Computed values

| formula | space group | case | functional | remark | result |
|---|---|---|---|---|---|
| Cu₃TaS₃Te | R3m | -1% uniaxial deformation along [1-100] | rev-vdW-DF2 | doubtful | effective mass of electrons 1.15 m_0 |
| Hg₂SeS | P-4m2 | - | SCAN+rVV10 | - | volume per atom 27 Å3/atom |
| SrY2S3 | P-3m1 | P-3m1 order with 17% unlike pairs | r2SCAN | - | crystal density 4.367 g/cm³; mean nearest-neighbour (NN) spacing 2.819 Å; unit-cell edge length a 4.014 Å; lattice parameter c 19.70 Å |
| GdKSe₂ | R-3m | with the lattice vectors of GdTlSe₂ | PBEsol | - | GH 24.34 GPa; VRH-averaged elastic modulus E 60.86 GPa; elastic stiffness constant C11 79.98 GPa; elastic stiffness constant C12 22.88 GPa; elastic stiffness constant C13 24.16 GPa; elastic stiffness constant C33 64.41 GPa |
| CsCdIrCl₆ | P312 | - | vdW-DF-cx | - | volume per atom 31 Å3/atom |
| rhenium hexafluoride | P-31m | - | r2SCAN | - | max. atomic spin moment ms 0.843 μ_B |
| InAl2N2Sb | P3m1 | - | LDA | - | density of states within about 0.2 eV of the Fermi energy 0.239 states/eV per atom |
| K2HgSe2 | C2/m | - | PET-OMat-S (machine-learned potential) | without LO-TO splitting | top zone-centre optical mode 247 cm⁻¹ |
| B20 chromium monosilicide | - | -4.5% uniaxial deformation along [110] | LDA | - | density of states within about 0.2 eV of the Fermi energy 1.052 states/eV per atom |
| Cd5Pb3S7Te | Cm | - | MACE-MPA-0 (machine-learned potential) | - | GH 5.96 GPa; VRH-averaged elastic modulus E 16.35 GPa; νH 0.372; aggregate compressional wave velocity VP 2.348 km s⁻¹; polycrystalline shear wave velocity 1.059 km s⁻¹; θD from elastic constants 114.4 K |
| Mn₂Pd₄InPb | R-3m | - | PBEsol | - | volume per atom 16 Å3/atom |
| SiSn | I-4 | - | vdW-DF | - | effective mass of electrons 0.13 m_0 |
| GaIn₄P₂As₃ | R3m | - | PET-OMat-S (machine-learned potential) | - | GH 28.93 GPa; VRH-averaged elastic modulus E 73.58 GPa; elastic stiffness constant C11 96.49 GPa; elastic stiffness constant C12 33.69 GPa; elastic stiffness constant C13 28.77 GPa; elastic stiffness constant C33 107.9 GPa |
| LaCuSb₂O₇Cl | P4/mmm | pressurized to 12 GPa | r2SCAN | - | unit-cell edge length a 3.746 Å; lattice parameter c 11.70 Å; crystal density 6.001 g/cm³; mean nearest-neighbour (NN) spacing 2.016 Å; shortest La–neighbor distance in the first coordination shell 2.566 Å; maximum first-shell La–neighbour separation r_max 2.649 Å |
| Ta₃NbSn₂S₁₂ | P1 | - | MACE-MPA-0 (machine-learned potential) | without LO-TO splitting | top zone-centre optical mode 409 cm⁻¹ |
| B2 PdCu | - | - | PET-OMAD-S (machine-learned potential) | - | GH 47.60 GPa; VRH-averaged elastic modulus E 130.5 GPa; elastic stiffness constant C11 184.9 GPa; elastic stiffness constant C12 159.4 GPa; elastic stiffness constant C44 105.3 GPa; νH 0.370 |